First-principles data

r2SCAN gives intermetallic Fe8Os5Ir3Al31 (Pmm2) a volume of 13.4 Å³ per atom.